Calculated properties

According to DFT (LDA), the (100) surface of Ca2AsH (P4/nmm) (8.7 Å film) has an ionization potential of 3.17 eV.